First-principles data

Within DFT-PBE, wurtzite AlAs in P63mc (+3% biaxial strain in the (0001) plane) is found to have an E_strain of 18.95 meV atom⁻¹ and a mean biaxial stress (tension positive) of 4.154 GPa.
tetragonal LaPdGa3 in I-4m2 was studied in DFT (LDA), where its average DOS within approximately ±0.2 eV of the Fermi level equals 0.412 states/eV per atom.
rhombohedral GaAl2B2N5 in R3m (R3m order with 0% unlike pairs) was studied in DFT-r2SCAN, where its relative energy vs. the R3m ordering with 25% heteroatomic pairs equals -8.553 meV atom⁻¹.
monoclinic P4SeS5 in Cm (at 0.5 GPa) was studied in PBE+D3(BJ), where its cell volume per atom equals 18.7 A^3/atom.
Within DFT-PBEsol, tetragonal SrO2 (strontium peroxide) in I4/mmm is found to have a calculated electronic band gap of 2.76 eV.
Within DFT-r2SCAN, tetragonal TaRuRhAl in P4mm (on the lattice of TaRuCoAl) is found to have an average DOS within approximately ±0.2 eV of the Fermi level of 0.624 states/eV per atom and a ⟨vF⟩ of 3.397 10⁵ m/s.
Within WC, monoclinic Hg3Sn in C2/m (on the lattice of In3Sn) is found to have a minimum optical phonon frequency ω_min at the Γ point (imaginary modes negative) of -27.31 cm^-1.
Within PET-OMat-S (machine-learned potential), cubic Co4Al3Fe in Im-3m is found to have a ΔHf of -0.46 eV atom⁻¹.